Computed values

Crystal  Symmetry  Functional  Result
Ca4MnO6  R-3c  HSE06  calculated least direct gap 4.21 eV
La3BiO6  P21/m  r2SCAN  mean surface energy of the equilibrium shape 0.70 J/m²; share of the equilibrium shape on its main form of face 46 %; flatness of the equilibrium shape 1.14; elongation of the equilibrium shape 1.014; formation energy of a 5 nm particle -2.975 eV per atom